First-principles data

- fluorinated monoclinic ZrO2(001), with 7.5 bridging F per nm², recoil ejection of O from the surface, kick along the outward normal to the O atom, which has 2 O-Zr bonds to the surface and lies 0.22 Å below the highest atom, 1.07 nm² cell at 0 K, one trajectory after a recoil of 10.43 eV: r2SCAN molecular dynamics force pulling the O back (at 4.94 fs) 5.70 eV/Å, force pulling the O back (at 10.75 fs) 6.13 eV/Å, force pulling the O back (at 16.94 fs) 2.33 eV/Å, force pulling the O back (at 25.94 fs) 1.90 eV/Å, force pulling the O back (at 36.87 fs) 1.16 eV/Å, force pulling the O back (at 49.99 fs) 0.66 eV/Å
- bare α-MoO3(010), recoil ejection of O from the surface, kick along the outward normal to the O atom, which has 1 O-Mo bond to the surface and is outermost, 1.29 nm² cell at 0 K, one trajectory after a recoil of 7.439 eV: r2SCAN molecular dynamics force pulling the O back (at 6.2 fs) 6.25 eV/Å, force pulling the O back (at 14.95 fs) 3.24 eV/Å, force pulling the O back (at 28.15 fs) 1.33 eV/Å, force pulling the O back (at 45.93 fs) 0.43 eV/Å
- bare α-quartz SiO2(0001), closed by siloxane bridges, recoil ejection of O from the surface, kick along the outward normal to the O atom, which has 2 O-Si bonds to the surface and is outermost, 1.44 nm² cell at 0 K, one trajectory after a recoil of 10.5 eV: r2SCAN molecular dynamics force pulling the O back (at 4.93 fs) 6.83 eV/Å, force pulling the O back (at 10.93 fs) 7.60 eV/Å, force pulling the O back (at 20.11 fs) 1.84 eV/Å, force pulling the O back (at 33.93 fs) 1.28 eV/Å, force pulling the O back (at 54.65 fs) 0.36 eV/Å
- bare (100)-oriented MgO surface, recoil ejection of O from the surface, kick along the outward normal to the O atom, which has 5 O-Mg bonds to the surface and is outermost, 1.41 nm² cell at 0 K, one trajectory after a recoil of 11.16 eV: r2SCAN molecular dynamics force pulling the O back (at 49.08 fs) 0.67 eV/Å, force pulling the O back (at 60.08 fs) 0.58 eV/Å
- initially bare TiN(100), then modified (N replaced by 2 O: 5.6 per nm²), recoil ejection of O from the surface, kick along the outward normal to the O atom, which has 2 O-Ti bonds to the surface and lies 0.02 Å below the highest atom, 0.71 nm² cell at 0 K, one trajectory after a recoil of 11.93 eV: r2SCAN molecular dynamics force pulling the O back (at 4.6 fs) 4.14 eV/Å, force pulling the O back (at 9.68 fs) 4.29 eV/Å, force pulling the O back (at 14.42 fs) 2.54 eV/Å, force pulling the O back (at 20.62 fs) 2.33 eV/Å, force pulling the O back (at 27.34 fs) 2.08 eV/Å, force pulling the O back (at 34.65 fs) 1.57 eV/Å